Calculated properties

MS1 gives Zr at the Y position in Y2Au3Ga4Al (C222) (1 in 6) (remark: doubtful: it includes the strain energy of another functional's geometry) a substitutional energy of 1.3 eV.